Computed values

formula	system	theory	remark	thermodynamic threshold energy at 0 K [eV]
gas-phase dissociative ionization e⁻ + Mo(NtBu)Me → MoMe⁺ + NtBu + 2 e⁻	-	PBE0-D3(BJ)//ωB97X-D3(BJ)	not checked against measurements	11.36
electron-impact cracking of HfCl(OH)2 gas to HfCl(OH)⁺ + OH + 2e⁻	-	r2SCAN-D4//ωB97X-D3(BJ)	not checked against measurements	12.58
reaction HOCl(g) + e⁻ → OH⁺(g) + Cl(g) + 2e⁻	-	CCSD(T)//ωB97X-D3(BJ)	not checked against measurements	15.22
gas-phase dissociative ionization e⁻ + SeCl(OMe) → SeCl + OCH3⁺ (rearranged) + 2 e⁻	-	ωB97M-V//ωB97X-D3(BJ)	not checked against measurements	9.43
reaction CHF2O(g) + e⁻ → HCOF⁺(g) + F(g) + 2e⁻	parent molecule: difluoromethoxy radical	ωB97M-V//ωB97X-D3(BJ)	not checked against measurements	13.35
gas-phase reaction e + GaH3(AsH3) → GaH3⁺ + AsH3 + 2e (dissociative ionization, cation as a weakly bound fragment complex)	-	PBE0-D3(BJ)//ωB97X-D3(BJ)	not checked against measurements	10.52
gas-phase ion-pair formation e⁻ + ZrF4(thf) → ZrF3(thf)⁺ + F⁻ + e⁻	thf: tetrahydrofuran	B2GP-PLYP-D3(BJ)//ωB97X-D3(BJ)	not checked against measurements	8.87
gas-phase dissociative electron attachment e⁻ + GeMe3(NCO) → GeMe3⁻ + NCO	-	B2GP-PLYP-D3(BJ)//ωB97X-D3(BJ)	not checked against measurements	3.53
process e⁻ + Hf(NCO)2 → Hf(NCO)⁻ + NCO (DEA, gas phase)	-	ωB97M-V//ωB97X-D3(BJ)	not checked against measurements	4.92
the gas-phase dissociative ionization e⁻ + InH2(NMe3) → InH2⁺ + NMe3 + 2 e⁻	-	r2SCAN-D4//ωB97X-D3(BJ)	not checked against measurements	7.59
the gas-phase dissociative electron attachment e⁻ + GeMeBr2 → GeBr2 + CH3⁻	-	r2SCAN-D4//ωB97X-D3(BJ)	not checked against measurements	1.41
dissociative electron ionisation of isolated C2H5 to CH3CH⁺ + H + 2e⁻ (cation rearranged)	parent molecule: ethyl radical	PBE0-D3(BJ)//ωB97X-D3(BJ)	not checked against measurements	11.87